Calculated properties

Calculations on a free-standing (101) film of 8 cation layers cut from polar orthorhombic (Pca21) Hf0.5Zr0.5O2 (polar axis c, Hf and Zr in alternate planes, at +1.5% biaxial strain, bare) with r²SCAN+rVV10 (remark: not checked against measurements) yield a total energy of the uncleaved crystal at matching strain relative to that of undeformed monoclinic bulk (space group P21/c) of 55.9 meV per cation.
Calculations on the band of the antisymmetric deformation of CH3 bonded to N (the higher in wavenumber of 2 such; one mode per cell) at the reacting site after the step Si-H* + Hf(NEtMe)4 → Si-NEtMe* + HfH(NEtMe)3 on hydrogen-terminated silicon (100)-(2×1) with one hydrogen atom at each end of every dimer (1.2 nm² surface cell) with r²SCAN+rVV10 (remark: not checked against measurements; this method's intensities are noisy on Si and Ge, and weak ones by twofold or more; the product may have lower forms) yield an IR intensity per cell with the field normal to the surface of 0.2 km/mol.
With rev-vdW-DF2//r²SCAN+rVV10, we obtain for the reaction OH(surface) + 1/2 F2(g) → F(surface) + 1/2 O2(g) + 1/2 H2(g) on F-exchanged α-cristobalite SiO2(101) (initially 4.9 single silanols per nm², 2.5 OH per nm² replaced by F) (1.63 nm² supercell) (remark: not checked against measurements) a cumulative average reaction energy up to this coverage, starting from zero of -0.60 eV.
With a collision-limit estimate on r²SCAN-D4//PBE0-D3(BJ) with Lindemann falloff, we obtain for the gas-phase reaction Al(CH3CH(CH3)O)(C2H5)2 → Al(C2H5)2 + CH3CH(CH3)O (remark: not checked against measurements) a log10 of the upper limit to the rate constant in s⁻¹ at 300 °C in 100 Pa of N2 of -22.3.
Calculations on the elementary step Ir(cyclo[CH2CHCHCHCHCH])(ads) → Ir(ads) + cyclo[CH2CHCHCHCHCH](ads) on the Ir(111) surface with r²SCAN+rVV10//rev-vdW-DF2 (remark: this method puts whole depositions too far uphill) yield a reaction energy E_rxn, non-interacting separate adsorbates of 0.00 eV.
Calculations on wurtzite Al0.75Sc0.25N with 6.25% Mg on the cation sublattice compensated by V_N on 2.08% of N sites (0 GPa, one Al33Sc12Mg3N47 quasirandom supercell, spatially uniform +P to −P switching through P6_3/mmc) with DFT (LDA) (remark: the same calculation in r2SCAN+rVV10 missed its lab check; real films switch at far lower fields) yield a theoretical intrinsic coercivity from the steepest slope of the polarization-reversal path, forward of 11.3 MV/cm and an intrinsic coercive field from the maximum slope of the switching path, backward of 8.4 MV/cm.
With optB88-vdW//rev-vdW-DF2, we obtain for the CH3CH(CH3)NH2 adsorbate on the Al/Ni-terminated NiAl(110) facet (remark: the same calculation in rev-vdW-DF2 missed its lab check on binding energies) a G_ads (harmonic), 10 Pa, 200 °C of 0.09 eV, a G_ads (harmonic), 10 Pa, 300 °C of 0.34 eV and a G_ads (harmonic), 10 Pa, 400 °C of 0.59 eV.
With ωB97M-V/C-PCM//B3LYP-D4, we obtain for H3PO4-mediated Si–O cleavage of SiF3-OGe(OH)3 in water (cluster model for the oxide of SiGe) (1 M etchant, 3 more waters treated explicitly, associative channel) (remark: this method missed its lab check; in ωB97M-V/SMD it lies below a neighboring minimum, so is no barrier from that side) a first transition-state free energy referenced to the reactants at infinite separation (silicon–oxygen bond formation, 25 °C) of 9.9 kJ mol⁻¹ and a ΔG‡ of TS4 (H transfer) measured from the separated reactants at 25 °C of 32.4 kJ mol⁻¹.
Calculations on W(CO)2(ads) on W(110) with optB88-vdW//rev-vdW-DF2 (remark: the same calculation in rev-vdW-DF2 missed its lab check) yield a formation energy w.r.t. W(s) + CH4(g) + H2O(g) + H2(g) of 1.72 eV.
Calculations on a surface In atom (bonded to 3 O, and to C of the adsorbate; 0.5 Å below the adsorbate-free surface's top heavy atom) beside reacted MgCp2 (split into C5H5Mg (on O and Zn) and C5H5 (on In)) on bare amorphous InGaZnO4 (coverage 0.86 per nm²) with r²SCAN on r²SCAN+rVV10 geometries (remark: one small patch, and a learned potential made the glass; other products may be lower) yield a ground-state Bader charge of In of 1.62 e and a net Bader charge of the core-ionized indium atom, core-hole charge included of 1.97 e.
With RPBE//rev-vdW-DF2, we obtain for CpH adsorbed on Si-terminated PtSi(011) (axes b < a < c) (remark: the same calculation in rev-vdW-DF2 missed its lab check) an adsorption energy ΔE_ads (exothermic negative) of -1.18 eV and a ΔEf [CH4(g)/H2(g) reference] of 5.32 eV.
With binary-encounter-Bethe (BEB) theory on Hartree-Fock orbitals with an ωB97M-V threshold, we obtain for gaseous MoCl5 (name: molybdenum pentachloride) (remark: not checked against measurements; its ionization threshold is unsure; Hartree-Fock's electronic state may differ from DFT's) an electron-impact ionisation rate coefficient for Maxwellian electrons at kT = 2 eV of 2.6e-16 m³/s, an electron-impact ionisation rate coefficient for Maxwellian electrons at kT = 3 eV of 2.7e-15 m³/s, an electron-impact ionisation rate coefficient for Maxwellian electrons at kT = 5 eV of 2.1e-14 m³/s and an electron-impact ionisation rate coefficient for Maxwellian electrons at kT = 10 eV of 1.2e-13 m³/s.
With r²SCAN+rVV10, we obtain for the reaction BuPO3H2 → O2P(OH)Bu* + H* (by O-H scission, with the H going to the surface's N; BuPO3H2 = butylphosphonic acid) on bare cubic TaN(100), distorted (surface cell area 1.54 nm²) (remark: not checked against measurements; a structure isn't fully relaxed; the ideal slab's distortion is peculiar to this cell) an E(adsorbed products) − E(separated reactants) of -3.55 eV.
Calculations on the dipolar dissociation (DD) of an isolated InCl2(OCH2CF3) molecule by electron impact to give InCl2⁻ and isomerized OCH2CF3⁺ with r²SCAN-D4//ωB97X-D3(BJ) (remark: not checked against measurements) yield a minimum energy thermochemically required for the reaction at 0 K of 7.67 eV.
With rev-vdW-DF2, we obtain for Nb(CH2)(CH3) adspecies on the Si termination of NbSi2(10-12) a Bader net charge Q_ads of -0.31 e, an adsorbate-induced work function change, one adsorbate per 1.53 nm² of -0.25 eV and a highest harmonic vibrational frequency of the adsorbate of 3003 cm^-1.
Calculations on the gas-phase reaction Ti(OMe)3(OtBu) → Ti(OMe)3 + OtBu with PBE0-D3(BJ) (remark: not checked against measurements) yield a reaction enthalpy for bond cleavage at 298 K of 384.8 kJ mol⁻¹ and a reaction entropy change at 298 K, 1 bar of 213 J/(mol K).